Computed values

MACE-MPA-0 (machine-learned potential) gives In2Al3P3As2(100) (Imm2, no. 44) (film thickness 8.1 Å) a surface energy γ of 0.6 J m-2.
r2SCAN predicts that Y10Ga3Bi3 (P-62m) has a density of states within about 0.4 eV of the Fermi energy of 0.632 states/eV per atom.
HSEsol gives the (100) surface of Cs2PbCl2At2 (I4/mmm) (8.5 Å film) an IP of 5.5 eV.
HSE06 gives ordered ScAs0.5Sb0.5(11-20) (R-3m, no. 166) (film thickness 3.9 Å) (remark: doubtful: it includes the strain energy of another functional's geometry) a surface energy γ of 1.0 J m-2.
r2SCAN+rVV10+SOC gives a neutral interstitial nitrogen atom in Mg9In2Al (P4/mmm, no. 123) (48-atom simulation cell) a density of states within about 0.4 eV of the Fermi energy of 0.383 states/eV per atom.
PBEsol predicts that a neutral Hf vacancy in HfZrV4 (F-43m) (24-atom cell, from the pure elements) has a formation energy E_f of 3.5 eV.
mBEEF predicts that a lead substitutional on aluminum in Co2Al2Si (P-3m1, no. 164) (1 of 12 replaced) has a density of states within about 0.4 eV of the Fermi energy of 0.564 states/eV per atom.
optB88-vdW+U predicts that CaZnS2 (Pmmn, no. 59) has a hole effective mass mh* harmonically averaged over directions of 0.549 m_0.
LDA predicts that Hf2Si (dihafnium silicide) (I4/mcm, no. 140) has a density of states within about 0.4 eV of the Fermi energy of 0.473 states/eV per atom.
PBEsol gives CoNiSn4(11-20) (R-3m, no. 166) (film thickness 8.7 Å) (remark: doubtful) a density of states within about 0.2 eV of the Fermi energy of 0.736 states/eV per atom.
r2SCAN+rVV10 predicts that NbV3Cr2Co2 (I4mm, no. 107) (remark: doubtful) has a density of states within about 0.4 eV of the Fermi energy of 0.736 states/eV per atom, a spin polarization P close to the Fermi level of 64.83 % and a highest spin moment of any atom of 1.298 μ_B.
LDA gives the neutral oxygen vacancy (3-fold site) in Al3PO7 (R3m, no. 160) (33-atom simulation cell) a calculated maximum bandgap in the neighbourhood of the Fermi energy of 3.949 eV and a calculated highest occupied to lowest unoccupied eigenvalue gap of 3.949 eV.
r2SCAN-L predicts that MgSc4Zr(110) (P4/mmm, no. 123) (film thickness 11.3 Å) has a work function of 3.1 eV.
SevenNet-l3i5 (machine-learned potential) predicts that CaLaAsSe (R3m, no. 160) has a min. optical phonon freq. at Γ (imag. as negative) of 90.48 1/cm.
SOGGA gives a neutral native boron interstitial in Ga3BP4 (Amm2, no. 38) (32-atom host supercell, chemical potentials taken from the elemental phases) (remark: doubtful: it includes the strain energy of another functional's geometry) a formation energy E_f of 1.5 eV.
r2SCAN predicts that a (10-10) film of Sr2RhGa6 (about 10 Å thick (on the ordered crystal's own axes), with Sn for the outermost Ga) has a work function of 3.1 eV.
HSEsol gives Ta2WSn (Ama2, no. 40) (remark: doubtful: it includes the strain energy of another functional's geometry) a ΔE_mix vs. Pm-3n W3Sn and Pm-3n Ta3Sn of -90.01 meV/atom.
PBEsol predicts that a neutral interstitial hydrogen atom in MoCr4Pt (F-43m, no. 216) (24-atom simulation cell) has a density of states within about 0.4 eV of the Fermi energy of 0.879 states/eV per atom.
PBEsol predicts that Sr2ZrO4(010) (Pbam, no. 55) (film thickness 10.2 Å) has a conduction band minimum below the vacuum level of 1.4 eV.
HSE06@PBE predicts that ordered In0.5Al0.5Sb(11-20) (R3m, no. 160) (film thickness 11.2 Å) has a conduction band minimum below the vacuum level of 3.9 eV.
MS-B86bl predicts that an arsenic substitutional on sulfur (next to 2 Sn and 1 Ta) in TaSn3S4Se4 (P2/m, no. 10) (1 of 8 replaced) has a density of states within about 0.4 eV of the Fermi energy of 0.147 states/eV per atom.
rVV10 predicts that NbFeSe2 (P21/c, no. 14) has a bulk modulus B0 of 45 GPa.
r2SCAN predicts that BiSbAs2 (R3m, no. 160) has a density of states within about 0.4 eV of the Fermi energy of 0.160 states/eV per atom.
LDA gives S substituting for O in Al2CO (I-42d) (1 in 8) (remark: doubtful: it includes the strain energy of another functional's geometry) a substitutional energy of 4.4 eV.
PBEsol+U predicts that PuOBr (plutonium oxybromide) (P4/nmm, no. 129) has a highest spin moment of any atom of 4.303 μ_B.
HISS gives ZrCuSn (P63mc, no. 186) a calculated energy band gap of 0.0 eV.
HSE06 gives a selenium substitutional on iodine (site 2 of 2) in ordered NaBr0.2I0.8 (I4/mmm, no. 139) (1 of 12 replaced) a unit-cell parameter a of 4.523 Å, a unit-cell edge length c of 31.76 Å, a mean dopant–neighbour distance over the 6 closest atoms of 3.106 Å and a relative variation of the volume per atom of -1.009 %.
HSE06 predicts that a mercury substitutional on gallium (next to 5 Ga, 1 Sn and 6 Ti) in Ti4Ga5Sn (P4/m, no. 83) (1 of 15 replaced) has a density of states within about 0.4 eV of the Fermi energy of 0.374 states/eV per atom.
LDA predicts that a neutral native barium interstitial in KBaSb (P31m, no. 157) (27-atom simulation cell) (remark: doubtful) has a total spin magnetic moment of the cell of 0.499 μ_B and a highest spin moment of any atom of 0.029 μ_B.
r2SCAN predicts that V2Ni3 (Cmcm, no. 63) has a magnetic moment of 0.4 μ_B/atom.
rVV10 gives a two-dimensional crystal of Ti2PSe2 (R-3m, no. 166) (number of layers: 2) a density of states within about 0.2 eV of the Fermi energy of 0.430 states/eV per atom.
rigid-ion Morse (force field) predicts that the (001) surface of TiSiO4 (P21/c) (9.5 Å film) has a surface energy γ of 1.7 J m-2.